First-principles data

Ge(110) covered by 1 ML H (one per top Ge atom), etch step (*Ge)(*GeH)2GeH + F(g) → (*Ge)(*GeH)2Ge• + HF(g) (F• taking H), 1.36 nm² cell by HSE06-D3(BJ)//r2SCAN+rVV10 (remark: not checked against measurements) => energy of the separated products relative to the separated reactants -2.80 eV, energy of the adsorbed product state with respect to the separated reactants -2.99 eV, ΔE_des of the gaseous product 0.19 eV
Cl on Mo₃Si(110), Si-terminated and precovered with 8.9 Si adatoms/nm², 1.35 nm² cell by rev-vdW-DF2 => Bader charge on the adsorbate (net) -0.73 e, ΔΦ (after minus before adsorption) 0.07 eV, upper end of the adsorbate's harmonic vibrational spectrum 323 cm^-1
silver (Ag) [Fm3̄m], Fe impurity by PBEsol on r2SCAN geometries (remark: the same calculation in r2SCAN missed its lab check on differences between solutes) => equilibrium E_a for diffusion via vacancies, from the ground-state site 1.87 eV
H-terminated GaN(0001̄), reaction GaCl(g) + H* → GaHCl* (insertion in a surface bond) at a surface N atom, H on three top atoms in four, 1.05 nm² cell by r2SCAN+rVV10 => net Bader charge of the reacting N atom at the saddle point -1.55 e, net Bader charge of the reacting H atom at the saddle point -0.05 e, net Bader charge of the reacting Ga atom at the saddle point 1.09 e
bare rutile TiO2(110), ordered monolayer of the phosphonic acid C11H25O4P (R-PO(OH)2 → RPO3H* + H*, R = 11-hydroxyundecyl, H* on a surface anion), 3.49 molecules per nm², 2 per cell by rev-vdW-DF2 (remark: sensitive to the slab's thickness; protons moved, so the layer isn't quite the equation's product) => N_gauche in the tails 0 per cell, mean count of surface attachment bonds 1.5 per molecule, mean bonding distance between oxygen in the molecule and titanium in the surface 2.08 Å
ferroelectric o-phase (Pca21) ZrO₂ (001) layer between two grounded W (110) contacts, 8 cation planes thick, bcc W strained to fit the film, abrupt single-domain model, polarization counted from cubic fluorite, with 1/2 O removed and 1/2 F added for each outermost cation at its top interface, polarized away from the top interface by TASK on r2SCAN+rVV10 geometries (remark: not checked against measurements) => out-of-plane electric field E_film (negative if opposed to the polarization P) 3.1 MV/cm
amorphous In-Zn oxide (In:Zn = 5:1), O atom (bonded to 4 In; 3.62 Å from the defect) at interstitial H (charge -1; as a hydroxyl; nearest metals Zn at 2.6 Å, In at 2.6 Å, In at 2.7 Å, In at 2.8 Å and In at 2.8 Å) by r²SCAN (remark: such values missed their lab check; a learned potential made the glass; it may ionize in a larger cell; metals trap two of the electrons, and in HSE06 such forms are almost never as stable as charge +1; includes a lasting rearrangement of the glass) => C_Q(¹⁷O) 2.08 MHz, asymmetry parameter of the nuclear quadrupole interaction 0.66
monoclinic zirconia [P2₁/c], Ti dopant on a Zr site, net spin 0 μB at charge 0 and 1 μB at charge -1 by DD-r2SCAN => configuration-coordinate difference ΔQ between the q = 0 and q = -1 equilibrium geometries 1.55 amu^½ Å, maximum atomic displacement between charge states 0 and -1 0.14 Å
silicon nitride Si-N scission by HF₂⁻ with NH₄⁺ (aqueous, cluster model Si(OH)F₂-NHSiH₃), 3 further explicit waters, etchant at 1 mol/L, its parts already together, associative path by LC-ωPBE-D3(BJ)/SMD//B3LYP-D4 (remark: this method missed its lab check) => G_rel of the 3rd intermediate (adduct, T = 25 °C, zero at isolated reactants) -17.0 kJ mol⁻¹, relative Gibbs free energy of transition state 4 at 25 °C (Si–N bond cleavage and H transfer, separated reactants = 0) 5.5 kJ mol⁻¹, ΔG of the product complex vs. separated reactants (25 °C) -44.2 kJ mol⁻¹
hydroxyl-covered wurtzite-type ZnO(0001) bearing 5.6 bridge-bonded OH groups per square nanometer, surface O atom (bonded to 2 Zn, and to Sn of the adsorbate; 0.2 Å above the adsorbate-free surface's top heavy atom) beside the adsorbed product of the step O-H* + Sn(iPr)(NMe2)3 → O-Sn(iPr)(NMe2)2* + HNMe2, coverage 0.92 per nm² by r2SCAN ΔSCF on r2SCAN+rVV10 geometries (remark: its lab check passed, but had no case like this; the slab has an unscreened polarization field; the product may have lower forms) => screening component of the substrate-referenced oxygen 1s binding-energy shift -0.04 eV
Bi/Sc co-doped SrTiO₃ perovskite (4 Bi replacing Sr and 4 Sc replacing Ti per 8 f.u.), one quasi-random cell, stress-free, space group Cc by r2SCAN+rVV10 (remark: not checked against measurements) => avg. bond distance for Sc 2.084 Å, shortest Sc–X bond (X = any bonded atom) 2.023 Å, effective coordination number of Sc 5.8, greatest distance of any Sc atom from its ideal site 0.24 Å, greatest distance of any O atom from its ideal site 0.59 Å
beta-gallium oxide [C2/m], Re dopant on a Ga site, charge +2, spin 1, on the Ga site with 6 O at a mean 2.00 Å, about C1 symmetry, nucleus: Ga with 6 O at 1.90 to 2.12 Å, 3.13 Å from the atom with the most spin by PBEsol on HSE06 geometries (remark: the isotropic part lacks core polarization) => Fermi contact term for ⁶⁹Ga 102 MHz, ⁶⁹Ga anisotropic hyperfine parameter b (A∥ = a + 2b) 2.56 MHz
NH₂ adsorbed on Ru(0001) with an Cl precoverage of 6.9 nm⁻², 1.02 nm² cell by r2SCAN+rVV10//rev-vdW-DF2 (remark: the same calculation in rev-vdW-DF2 missed its lab check on clean surfaces) => ΔE_f [NH₃(g)/H₂(g) reference] -0.17 eV, coverage-induced change in adsorption energy from the clean surface (positive if weaker) 0.64 eV
reaction Rh(cod)Cp(g) + 5/18 (CH3)3CNH2(g) → Rh(s) + cod(g) + 35/18 CH3CCH(g) + 5/18 HCN(g), cod: 1,5-cyclooctadiene by ωB97M-V with measured sublimation enthalpies (remark: this method missed its lab check) => 298 K reaction enthalpy 3.01 eV
near-interface Si dangling bond backed by three Si, SiO₂ on Si(001), 0.7 Å into the Si from interface 2, total charge 0, reaction: Si-H → bare Si + H in a nearby bond by RPBE (remark: one path at one site in one model; the same calculation in HSE06 missed its lab check) => activation energy of the forward reaction 2.10 eV
gallium arsenide (GaAs) [F4̄3m], Ge_As at the perfect screw dislocation, Burgers vector 1/2⟨110⟩, line along ⟨110⟩, core structure: glide set, reconstructed with a double period, one defect per 16.0 Å of line by dielectric-dependent r2SCAN hybrid on r2SCAN geometries (remark: the same calculation in r2SCAN missed its lab check in Si) => binding energy to the dislocation in charge state -1 (positive = attractive) 0.54 eV
TiN(111), with a full layer of NH in the places of the next N, F atom (bonded to Ti of the surface; one of 2 alike) of reacted XeF2 (split into Xe (with no bond to the surface) and 2 × F (on Ti)), coverage 1.08 per nm² by PBEsol ΔSCF on r2SCAN+rVV10 geometries (remark: its lab check passed, but had no case like this; an idealized termination; other products may be lower) => F 1s binding energy (referenced to the Fermi level, calibrated to one measured line) 683.89 eV
clean Si(001)-2×1, strained by +3.0% in its plane, neutral C atom on Si's site, 2.51 nm² cell by r2SCAN+rVV10 (remark: a bare dimer is flat rather than buckled in some state; on this stretched face a flat dimer may be lower) => mean length of the C atom's bonds to the host (in the sixth atomic layer) 2.03 Å, mean length of the C atom's bonds to the host (in the ninth atomic layer) 2.04 Å
dissociation of adsorbed SiF₃I into adsorbed SiF₃ and adsorbed I on the Si-terminated (021) surface of ZrSi₂ (c < a < b setting) by r2SCAN+rVV10//rev-vdW-DF2 (remark: the same calculation in rev-vdW-DF2 missed its lab check; the saddle is mainly another motion than the bond's breaking) => activation energy from the adsorbed reactant 0.09 eV, E_TS − E(gas-phase reactant) -0.28 eV
palladium silicide (Pd₂Si) [P6̄2m], Fe2P-type structure, in shear on (11-20) along [0001], other stresses relaxed by r²SCAN => true stress in shear at 1.4% strain 1.45 GPa, true stress in shear at 3.5% strain 3.58 GPa, true stress in shear at 7% strain 6.95 GPa, true stress in shear at 8.8% strain 8.36 GPa, true stress in shear at 10.5% strain 9.50 GPa, true stress in shear at 12.2% strain 10.6 GPa
H-passivated InN(0001) (2×2) surface with N adatoms, reaction Al(CH3)3(g) + H* → Al(CH3)2* + CH4(g) (exchange with a surface group; the molecule's C atom bonds to the surface group's H atom, and the rest of the molecule stays on the surface) at a surface N adatom, 1.30 nm² cell by RPBE//r2SCAN+rVV10 (remark: not checked against measurements) => barrier height with respect to an intermediate 1.72 eV, apparent barrier referenced to separated reactants 0.22 eV, E_b,rev from an intermediate state 1.45 eV
hydroxylated monoclinic HfO2(-111), with 2.3 terminal OH and 2.3 bridging OH per nm², surface O atom (bonded to 3 Hf, and to Sn of the adsorbate; 1.3 Å below the adsorbate-free surface's top heavy atom) beside the adsorbed product of the step O-H* + Sn(NMe2)4 → O-Sn(NMe2)3* + HNMe2, coverage 0.76 per nm² by PBEsol ΔSCF on r2SCAN+rVV10 geometries (remark: its lab check passed, but had no case like this; the product may have lower forms) => O 1s core-level binding energy (CLBE, from the surface's pre-adsorption vacuum level, aligned to one measured peak) 535.10 eV, O 1s binding energy shift relative to the substrate peak -0.24 eV
shorted parallel-plate capacitor made of (0001)-oriented WZ Al₀.₆₇Sc₀.₃₃N and (111)-oriented, titanium-terminated TiN electrodes, 8 cation planes thick, ordered alloy with zigzag chains of the rarer cation, rock-salt TiN strained to fit the film, abrupt single-domain model, with Pt in place of the metal of the electrode's first plane at its top interface by RPBE on r2SCAN+rVV10 geometries (remark: not checked against measurements; the electrode is strained by up to 5.6%; an electrode reconstructed; such voltages were far off in lab checks, mostly with the wrong sign) => built-in potential difference at zero D field (electron SBH, top minus bottom) 0.70 V
orthorhombic germanium selenide, Gd dopant on a Ge site by r2SCAN+rVV10 with HSE06 band edges + a hydrogenic model with r2SCAN's band mass (remark: this method missed its lab check; 4f levels left out) => transition level ε(+/0) measured from the VBM 1.35 eV, donor ionization energy (+/0) 0.01 eV